Calculated properties

With optB88-vdW on rev-vdW-DF2 geometries, we obtain for an ordered monolayer of the amine C10H6F17N (R-NH2 → RNH2*, R = 1H,1H,2H,2H-perfluorodecyl) on pristine Al(111) (2.9 × 10¹⁴ molecules/cm², 1 per cell) (remark: not checked against measurements; noisy by about 0.05 eV) a work function of the unfunctionalized surface of 4.20 eV.
With r2SCAN+rVV10 on rev-vdW-DF2 geometries, we obtain for an ordered monolayer of the phosphonic acid C11H23O3P (R-PO(OH)2 → RPO3H* + ½ H2, R = undec-10-enyl) on pristine Ir(111) (4.49 × 10¹⁴ molecules/cm², 2 per cell) (remark: not checked against measurements) a work function of the unfunctionalized surface of 5.64 eV.
Calculations on an ordered monolayer of the carboxylic acid C3H6O2 (R-COOH → RCOO* + ½ H2, R = ethyl) on bare Ta(110) (4.35 molecules per nm², 1 per cell) with optB88-vdW on rev-vdW-DF2 geometries (remark: not checked against measurements; noisy by about 0.05 eV) yield a work function of the unfunctionalized surface of 4.99 eV.
Calculations on an ordered monolayer of the carboxylic acid C12H22O2 (R-COOH → RCOO* + ½ H2, R = undec-10-enyl) on bare W(110) (3.54 molecules per nm², 1 per cell) with rev-vdW-DF2 (remark: not checked against measurements) yield a work function of the unfunctionalized surface of 5.07 eV.
With rev-vdW-DF2, we obtain for an ordered monolayer of the carboxylic acid C7H6O2 (R-COOH → RCOO* + ½ H2, R = phenyl) on bare Ti(0001) (3.37 molecules per nm², 1 per cell) (remark: not checked against measurements; r2SCAN+rVV10's magnetism here may be an artefact) a work function of the unfunctionalized surface of 4.58 eV.
With rev-vdW-DF2, we obtain for an ordered monolayer of the amine C18H39N (R-NH2 → RNH2*, R = octadecyl) on bare Ag(111) (3.97 molecules per nm², 2 per cell) (remark: not checked against measurements) a work function of the unfunctionalized surface of 4.80 eV.
With BEEF-vdW on rev-vdW-DF2 geometries, we obtain for an ordered monolayer of the alkyne C20H38 (R-C≡CH → RCC* + ½ H2, R = octadecyl) on pristine Pt(111) (4.28 × 10¹⁴ molecules/cm², 2 per cell) (remark: not checked against measurements) a work function of the unfunctionalized surface of 5.92 eV.
With optB88-vdW on rev-vdW-DF2 geometries, we obtain for an ordered monolayer of the amine C4H11N (R-NH2 → RNH2*, R = butyl) on clean RuO2(110) surface (5.1 × 10¹⁴ molecules/cm², 2 per cell) (remark: not checked against measurements; r2SCAN+rVV10's magnetism here may be an artefact; noisy by about 0.05 eV) a work function of the unfunctionalized surface of 5.75 eV.
Calculations on an ordered monolayer of the carboxylic acid C12H25NO2 (R-COOH → RCOO* + ½ H2, R = 11-aminoundecyl) on clean TiN(100) surface (3.74 × 10¹⁴ molecules/cm², 1 per cell) with optB88-vdW on rev-vdW-DF2 geometries (remark: not checked against measurements; noisy by about 0.05 eV) yield a work function of the unfunctionalized surface of 3.20 eV.